Simulation summary

[DFT (PBEsol)] Al in #225, substitutional Cu on the Al site at the 1/2⟨110⟩ 60° dislocation, b = 1/2⟨110⟩, ξ ∥ ⟨110⟩, (111) glide plane, defect repeated periodically every 8.5 Å along the line: distance between Cu and its closest neighboring atom at the core = 2.62 angstrom, q_Löwdin(Cu) at the dislocation core = 0.82 e, lowest-energy site to core center distance = 2.9 angstrom, ΔV/V (Voronoi) of its most favorable site in the clean core = -2.3 %
[r2SCAN meta-GGA] single Cu impurity in carbon-doped silicon oxide (SiCOH) with 25% CH2 bridging, in the +1 charge state, mean over the most stable site of each cell (remark: this method missed its lab check; the glass is a bond-switching model): nearest-neighbor distance of Cu = 1.90 angstrom
[r2SCAN meta-GGA] GaAs in #216, Cu_Ga substitutional defect at a 90° Shockley partial with Ga core, Burgers vector 1/6⟨112⟩, line along ⟨110⟩, glide plane (111), core structure: glide set, with the double-period reconstruction, one defect per 16.0 Å of line: dNN(Cu), bulk, q = -2 = 2.35 angstrom, net charge on the copper atom from Löwdin population analysis, for the bulk defect with total charge -2 = 0.74 e
[r2SCAN meta-GGA] interstitial Cu solute atom in hydrogenated amorphous silicon carbonitride SiCN:H (39% H), in the +2 charge state, mean over the most stable site of each cell (remark: this method missed its lab check; the glass is a bond-switching model; an electronic state is unsure): nearest-neighbor distance of Cu = 1.78 angstrom
[DFT (PBEsol)] Ir in #225, copper replacing iridium at the pure edge (1/2)⟨110⟩ dislocation, b = 1/2⟨110⟩, ξ ∥ ⟨112⟩, (111) glide plane, defect repeated periodically every 9.4 Å along the line: nearest-neighbor distance of Cu in the bulk = 2.7 angstrom, Löwdin charge of Cu in the bulk = 0.56 e
[DFT (PBEsol)] Ru in P63/mmc, Cu on Ru's site at the basal ⟨a⟩ edge dislocation, Burgers vector 1/3⟨11-20⟩, line along ⟨1-100⟩, glide plane (0001), one defect per 9.3 Å of line: nearest-neighbor distance of Cu in the bulk = 2.64 angstrom, Löwdin charge of Cu in the bulk = 0.59 e
[r2SCAN meta-GGA] a-SiO2 with one OH per six Si and one extra Cu atom, in the 0 charge state, mean over the most stable site of each cell (remark: this method missed its lab check; the glass is a bond-switching model): nearest-neighbor distance of Cu = 1.49 angstrom
[DFT (PBEsol)] W in Im-3m, Cu on W's site at the 1/2⟨111⟩ 71° mixed dislocation, Burgers vector 1/2⟨111⟩, line along ⟨111⟩, glide plane (110), one defect per 8.2 Å of line: nearest-neighbor distance of Cu in the bulk = 2.73 angstrom, Löwdin charge of Cu in the bulk = 0.65 e
[r2SCAN meta-GGA] an extra Cu atom in amorphous Ta2O5, charge +1, mean over cells' lowest sites (remark: this method missed its lab check; a learned potential made the glass): nearest-neighbor distance of Cu = 1.88 angstrom
[r2SCAN meta-GGA] additional Cu atom in phosphosilicate glass (PSG) containing one P atom for every eight Si atoms, in the -1 charge state, mean over the most stable site of each cell (remark: this method missed its lab check; the glass is a bond-switching model): nearest-neighbor distance of Cu = 1.83 angstrom
[r2SCAN meta-GGA] interstitial Cu in amorphous Y2Si2O7, in the +1 charge state, mean over the most stable site of each cell (remark: this method missed its lab check; a learned potential made the glass): nearest-neighbor distance of Cu = 1.88 angstrom
[r2SCAN meta-GGA] interstitial Cu in amorphous La2Hf2O7, in the 0 charge state, mean over the most stable site of each cell (remark: this method missed its lab check; a learned potential made the glass; charge or spin leaves the guest in some cells): nearest-neighbor distance of Cu = 1.96 angstrom
[r2SCAN meta-GGA] Ge in #227, Cu substituting for Ge at the 30° Shockley partial, Burgers vector 1/6⟨112⟩, line along ⟨110⟩, glide plane (111), core structure: glide set, with its core atoms paired along the line, one defect per 16.1 Å of line: dNN(Cu) at the dislocation core, q = -1 = 2.36 angstrom, Loewdin partial charge of the copper atom at the dislocation core, for overall defect charge -1 = 0.78 e, distance r from the core center, most stable site, charge state -1 = 2.1 angstrom, ΔV/V (Voronoi) of its most favorable site in the clean core (q = -1) = 8.5 %
[r2SCAN meta-GGA] an extra Cu atom in hydrogenated amorphous silicon carbide (SiC:H) with 42% H, charge +1, mean over cells' lowest sites (remark: this method missed its lab check; the glass is a bond-switching model): nearest-neighbor distance of Cu = 1.64 angstrom
[r2SCAN meta-GGA] interstitial Cu in amorphous Si3N4, in the +1 charge state, mean over the most stable site of each cell (remark: this method missed its lab check; a learned potential made the glass; the guest binds to a flaw of the glass in some cells): nearest-neighbor distance of Cu = 1.92 angstrom
[r2SCAN meta-GGA] Si in #227, copper interstitial at the extrinsic Frank partial, Burgers vector 1/3⟨111⟩, line along ⟨110⟩, fault plane (111), core structure: 5/7 ring, with every atom fourfold, one defect per 15.4 Å of line: dNN(Cu) at the dislocation core, q = +1 = 2.28 angstrom, Loewdin partial charge of the copper atom at the dislocation core, for overall defect charge +1 = 0.84 e, distance r from the core center, most stable site, charge state +1 = 1.7 angstrom, ΔV/V (Voronoi) of its most favorable site in the clean core (q = +1) = 0.0 %
[r2SCAN meta-GGA] interstitial Cu in amorphous SrTiO3, in the +1 charge state, mean over the most stable site of each cell (remark: this method missed its lab check; a learned potential made the glass): nearest-neighbor distance of Cu = 1.79 angstrom